Simulation summary

B2TiW in Amm2 by RPA on RPBE's orbitals, for r2SCAN's lowest face → γ_RPA 3.57 J m⁻²
CuZn5Zr in Pnma by DFT (r2SCAN) → magnetization M 0.00 Bohr magnetons per atom
Ga4S7Sn in Pc by DFT (r2SCAN) → magnetization M 0.00 Bohr magnetons per atom
In10O19Sn2 in Cmc2_1 by hybrid DFT (HSE06) → calculated band gap 2.49 eV
Ca4GeSiO8 in F-43m by hybrid DFT (HSE06) → mean atomic volume 12.5 Å^3/atom
(130)-oriented In2NiSn4Y2 surface in Cmmm, spin-unpolarized by DFT (r2SCAN) → E_vac − E_F 4.22 eV
HoLiSe2 in R-3m by r2SCAN+rVV10 (remark: 4f moments left out) → magnetization M 0.00 Bohr magnetons per atom
S2O5F2 in P-421c by r2SCAN+rVV10 → ΔE_f -1.45 eV/atom
Ge3La5 in P6_3/mcm by DFT (r2SCAN) (remark: the magnetic order is undecided) → largest local moment 0.14 Bohr magnetons, net magnetization 0.06 T
CsUF6 in R-3, (11-23) surface by r2SCAN+rVV10 (remark: perhaps lowered by a distortion) → surface energy σ 0.25 J m⁻²
Ba9Ca17O27Pd in P3m1 by DFT (PBEsol) → calculated band gap 0.89 eV
Au2GeO3 in P2_12_12_1 by evGW0 → calculated band gap 1.70 eV
Cr2TeO6 in P42/mnm, (210) surface by r2SCAN+U (remark: may be polar) → surface energy σ 1.62 J m⁻²
BaO4Sn3 in P-3m1 by G₀W₀@r2SCAN (with r2SCAN's spin-orbit coupling added) → calculated direct QP gap (G₀W₀+SOC) 2.80 eV, calculated energy difference between the lowest direct and fundamental quasiparticle gaps (G₀W₀ including spin–orbit coupling) 0.14 eV
InO4Ru in P2_1/c by DFT (r2SCAN) → Wulff shape elongation 1.35, flatness of the Wulff polyhedron 1.05, Wulff-shape surface energy Σγ_hkl A_hkl/ΣA_hkl 1.146 J m⁻², formation energy of a 5 nm nanoparticle -1.253 eV/atom
orthorhombic CaVO3 in Pnma by r2SCAN+U+rVV10 → incompressibility 191 GPa